Calculated properties

Within WC, monoclinic Bi<sub>3</sub>Ca<sub>2</sub> (C2/m, monoclinic) is found to have a density of states within about 0.4 eV of the Fermi level of 0.419 states/eV per atom. orthorhombic Al<sub>3</sub>Ir<sub>5</sub> (Cmmm, orthorhombic) (at the lattice parameters of Pt<sub>5</sub>Al<sub>3</sub>) was studied in optB86b-vdW, where its density of states within about 0.2 eV of the Fermi level equals 0.832 states/eV per atom. monoclinic SnCdAg<sub>2</sub>S<sub>4</sub> (Pm, monoclinic) was studied in r2SCAN, where its lattice constant a equals 6.779 Å, its lattice constant b equals 4.025 Å, its lattice constant c equals 7.278 Å, its density equals 4.809 g/cm³, its mean distance to the nearest neighbour equals 2.447 Å and its β of the conventional cell equals 90.60 °. Measurements on SnCdAg2S4 (orthorhombic) find a density of 4.9521 g/cm³ (X-ray density). Within evGW0@r2SCAN, 2H-tin disulfide is found to have a calculated band gap of 2.6 eV. In the lab, SnS2 (P-3m1) shows a band gap of 2.22 eV (hexagonal, 300 K).